Computed values

compound	symmetry	system	method	remark	result
rhombohedral SnTiCo2O6	R3, No. 146	-	DFT (PBEsol)	-	density of states within about 0.4 eV of the Fermi energy 0.545 states/eV per atom; spin polarisation in the vicinity of the Fermi level -98.47 %; highest spin magnetic moment among all atomic sites 2.512 Bohr magnetons; excess enthalpy over a mechanical mixture of R-3 CoTiO3 and R-3 CoSnO3 29.16 meV per atom
Ca2Pt3PdZn4	C222	Ag substituting for Zn (site 2 of 3), 1 in 12	optB88-vdW	-	density of states within about 0.4 eV of the Fermi energy 0.286 states/eV per atom
orthorhombic Al12WNb2Ti	Cmm2, No. 35	neutral vacant Nb site (Va_Nb) (site 2 of 2), 48-atom host supercell	HSEsol	-	density of states within about 0.4 eV of the Fermi energy 0.171 states/eV per atom
hexagonal Sc3C2Sb	P6_3/mmc, No. 194	-	r2SCAN-L	-	density of states within about 0.4 eV of the Fermi energy 0.560 states/eV per atom
orthorhombic Al2CuPtRu2	Cmmm, No. 65	neutral Al-on-Cu antisite (Al_Cu), 24-atom host supercell	r2SCAN meta-GGA	-	density of states within about 0.4 eV of the Fermi energy 0.636 states/eV per atom
tetragonal Pt3Fe	P4/mmm, No. 123	Pt-site Co (Co_Pt) (site 2 of 2), 1/24 substitution	HSE12	-	density of states within about 0.4 eV of the Fermi energy 0.345 states/eV per atom; spin polarisation in the vicinity of the Fermi level -5.08 %; highest spin magnetic moment among all atomic sites 4.020 Bohr magnetons
Ta3WCu4Al4	Cm	Zr substituting for Ta (next to 5 Al, 7 Cu, 3 Ta and 1 W), 16.7% Zr	HSE06 hybrid DFT	doubtful: the average over energy may be far from the value at the Fermi level itself, and can even change the other way	density of states within about 0.4 eV of the Fermi energy 0.327 states/eV per atom
tetragonal Zn4CuMg5	P4/mmm, No. 123	neutral vacant Zn site (Va_Zn) (8-fold site), 40-atom host supercell	HSE06 hybrid DFT	-	density of states within about 0.4 eV of the Fermi energy 0.257 states/eV per atom
hexagonal Ni7Nb	P-6m2, No. 187	neutral Nb-on-Ni antisite (Nb_Ni) (site 3 of 3), 24-atom host supercell	r2SCAN meta-GGA	doubtful: the average over energy may be far from the value at the Fermi level itself, and can even change the other way	density of states within about 0.4 eV of the Fermi energy 1.025 states/eV per atom
hexagonal Ru6Ge2Si	P-62m, No. 189	-	HSE06 hybrid DFT	-	density of states within about 0.4 eV of the Fermi energy 0.881 states/eV per atom
tetragonal AgPd6Sb	P4/mmm, No. 123	-	r2SCAN+SOC	-	density of states within about 0.4 eV of the Fermi energy 0.723 states/eV per atom
hexagonal Bi2FeZr3Sc3	P-62m, No. 189	neutral Sc-on-Zr antisite (Sc_Zr), 27-atom host supercell	DFT (PBEsol)	-	density of states within about 0.4 eV of the Fermi energy 1.128 states/eV per atom